Computed values

optB88-vdW//rev-vdW-DF2 gives the step Si2H6* + Br* → SiH3SiH2* + HBr* on Mo(110) with a preadsorbed Br coverage of 5.3 nm⁻² (1.12 nm² cell) (remark: not checked against measurements; an adsorbed state may be short-lived; only a state on top of the layer, and a chemisorbed one may have been missed; it may split as it lands; the layer rearranges into a higher form than its reference, and a lower one may exist) a reaction energy with each species adsorbed separately of 0.22 eV.
r2SCAN+rVV10//rev-vdW-DF2 predicts that the reaction Al(Me-amd)(CH3)2* → Al(Me-amd)(CH3)* + CH3* on Ru(10-11) (Me-amd: N,N'-dimethylacetamidinate) (remark: this method puts whole depositions too far uphill) has a reaction energy with each species adsorbed separately of -0.85 eV.